Computed values

Crystal & Symmetry & System & Theory & ΔE_f [eV] \\
\hline
CrGaRh6 & P4/mmm & neutral vacant Ga site, 32-atom cell, from the pure elements & PET-OMat-S (machine-learned potential) & 3.1 \\